{"compound": "dissociation of adsorbed Al(CH3)3 into adsorbed Al(CH3)2 and adsorbed CH3 on Mo(110) bearing 2.3 acetylacetonate ligands per nm²", "system": "1.75 nm² cell, acac: acetylacetonate", "method": "harmonic transition-state theory on r2SCAN+rVV10//rev-vdW-DF2", "remark": "the same calculation in rev-vdW-DF2 missed its lab check on clean surfaces' barriers; the layer has a lower arrangement that the search missed; may be too fast, as any rise to the separated fragments isn't counted", "log₁₀ of the forward rate constant kf (s⁻¹) at 200 °C": 11.2, "log₁₀ of the forward rate constant kf (s⁻¹) at 300 °C": 11.6, "log₁₀ of the forward rate constant kf (s⁻¹) at 400 °C": 11.9, "log10 of the reactive sticking coefficient at 300 °C, neglecting site blocking by the layer": 0.0}
{"compound": "the reaction (MeCp)* + O* → cyclo[C(CH2)CHCHCHCH]* + OH* on Rh(100)", "method": "harmonic transition-state theory on RPBE//rev-vdW-DF2", "log10 of the forward reaction rate per site in s⁻¹ at unit coverages and 200 °C": 4.2, "log10 of the forward reaction rate per site in s⁻¹ at unit coverages and 300 °C": 5.5, "log10 of the forward reaction rate per site in s⁻¹ at unit coverages and 400 °C": 6.5, "log10(k_rev/s⁻¹) at 300 °C, per site at unit coverages": 3.3}
{"compound": "reaction Ru(acac)2(CO)2* + H* → Ru(acac)(CO)2* + Hacac* on Ru(0001)", "system": "Hacac: acetylacetone (enol), acac: acetylacetonate", "method": "harmonic transition-state theory on rev-vdW-DF2", "remark": "this method missed its lab check on barriers; a lower path, on which other bonds change too, may exist; an H atom lies under the surface at this top, so a lower path may exist; only an estimate, as no saddle converged", "log10 of the forward reaction rate per site in s⁻¹ at unit coverages and 200 °C": 2.4, "log10 of the forward reaction rate per site in s⁻¹ at unit coverages and 300 °C": 4.5, "log10 of the forward reaction rate per site in s⁻¹ at unit coverages and 400 °C": 6.0}
{"compound": "reaction Ir(EtCp)(chd)* + H* → Ir(chd)* + EtCpH* on Ir(211) precovered with 5.5 H per nm²", "system": "1.82 nm² cell, EtCpH: 1-ethylcyclopentadiene, chd: 1,3-cyclohexadiene", "method": "harmonic transition-state theory on RPBE//rev-vdW-DF2", "remark": "an adsorbate's ring lies on the surface, and has nearly left its metal; may be too fast, as any rise to the separated fragments isn't counted", "log10 of the forward reaction rate per site in s⁻¹ at unit coverages and 200 °C": 3.0, "log10 of the forward reaction rate per site in s⁻¹ at unit coverages and 300 °C": 5.0, "log10 of the forward reaction rate per site in s⁻¹ at unit coverages and 400 °C": 6.4}